Calculated properties

* HCOOH* → COOH* + H* on EtCp-precovered Mo(110) (2.3 EtCp/nm²), slab area 1.75 × 10⁻¹⁴ cm² per cell: harmonic transition-state theory on r2SCAN+rVV10//rev-vdW-DF2 (remark: the same calculation in rev-vdW-DF2 missed its lab check on clean surfaces' barriers; the barrier may be far too high, as the path may not begin at the reactant's lowest pose) log10 of the forward rate constant in s⁻¹ (200 °C) 10.9, log10 of the forward rate constant in s⁻¹ (300 °C) 11.3, log10 of the forward rate constant in s⁻¹ (400 °C) 11.7, log10 of the backward rate constant in s⁻¹ (300 °C, per site at unit coverages) 5.6
* reaction Rh(CH2CHCH2)(CO)2* → Rh(CH2CHCH2)(CO)* + CO* on Si-terminated MnP-type RhSi(011) (axes b < a < c) precovered with 12.6 H per nm², slab area 1.58 × 10⁻¹⁴ cm² per cell: harmonic transition-state theory on rev-vdW-DF2 (remark: this method missed its lab check on clean surfaces' barriers; the layer rearranges into a higher form than its reference, and a lower one may exist; the surface itself rearranges; no saddle was found on the path; may be too fast, as any rise to the separated fragments isn't counted) log10 of the forward rate constant in s⁻¹ (200 °C) 1.5, log10 of the forward rate constant in s⁻¹ (300 °C) 3.7, log10 of the forward rate constant in s⁻¹ (400 °C) 5.2
* the reaction CCCHCHCO* → CCHCHCC* + O* on Ir(100): harmonic transition-state theory on rev-vdW-DF2 (remark: this method missed its lab check on barriers) log10 of the forward rate constant in s⁻¹ (200 °C) 4.2, log10 of the forward rate constant in s⁻¹ (300 °C) 5.6, log10 of the forward rate constant in s⁻¹ (400 °C) 6.6, log10 of the backward rate constant in s⁻¹ (300 °C, per site at unit coverages) 8.0
* elementary step Si(CH3)3(OC(CH3)(CHC(CH3)(O)))* → Si(CH3)3* + acac* over Pt(111), acac: acetylacetonate: harmonic transition-state theory on rev-vdW-DF2 (remark: this method missed its lab check on barriers) log10 of the forward rate constant in s⁻¹ (200 °C) -1.3, log10 of the forward rate constant in s⁻¹ (300 °C) 0.9, log10 of the forward rate constant in s⁻¹ (400 °C) 2.5, log10 of the backward rate constant in s⁻¹ (300 °C, per site at unit coverages) 0.9, log10 of the reaction probability per collision from the gas (300 °C) -3.6
* reaction MoH2(Cp)* → MoH(Cp)* + H* on Mo/Si-terminated tetragonal MoSi2(110): harmonic transition-state theory on RPBE//rev-vdW-DF2 log10 of the forward rate constant in s⁻¹ (200 °C) 9.7, log10 of the forward rate constant in s⁻¹ (300 °C) 10.3, log10 of the forward rate constant in s⁻¹ (400 °C) 10.8, log10 of the backward rate constant in s⁻¹ (300 °C, per site at unit coverages) 8.3
* the reaction Hf(CpH)(NH2)Cl2* → Hf(CpH)(NH2)Cl* + Cl* on Hf/N-terminated HfN(100): harmonic transition-state theory on optB88-vdW//rev-vdW-DF2 (remark: the same calculation in rev-vdW-DF2 missed its lab check on barriers) log10 of the forward rate constant in s⁻¹ (200 °C) 10.1, log10 of the forward rate constant in s⁻¹ (300 °C) 10.6, log10 of the forward rate constant in s⁻¹ (400 °C) 10.9, log10 of the backward rate constant in s⁻¹ (300 °C, per site at unit coverages) 9.5
* SiH3CH3* → SiH2CH3* + H* elementary reaction on Si-terminated CoSi2 ((111) facet) with 4.0 cyclopentadienyl groups per nm² preadsorbed, slab area 1.49 × 10⁻¹⁴ cm² per cell: harmonic transition-state theory on r2SCAN+rVV10//rev-vdW-DF2 (remark: the same calculation in rev-vdW-DF2 missed its lab check on clean surfaces' barriers; the layer has a lower arrangement that the search missed; the barrier may be too high, as the path starts above the reactants' lowest state; the saddle is mainly another motion than the bond's breaking) log10 of the forward rate constant in s⁻¹ (200 °C) -1.9, log10 of the forward rate constant in s⁻¹ (300 °C) 0.4, log10 of the forward rate constant in s⁻¹ (400 °C) 2.0, log10 of the reaction probability per collision from the gas (300 °C, if the layer doesn't block it) -12.0
* surface decomposition of CH2CHCH2* to CH2CHCH* + H* on the Al termination of Ni2Al3(10-11): harmonic transition-state theory on optB88-vdW//rev-vdW-DF2 (remark: the same calculation in rev-vdW-DF2 missed its lab check on barriers) log10 of the forward rate constant in s⁻¹ (200 °C) 1.0, log10 of the forward rate constant in s⁻¹ (300 °C) 3.2, log10 of the forward rate constant in s⁻¹ (400 °C) 4.8, log10 of the backward rate constant in s⁻¹ (300 °C, per site at unit coverages) 3.2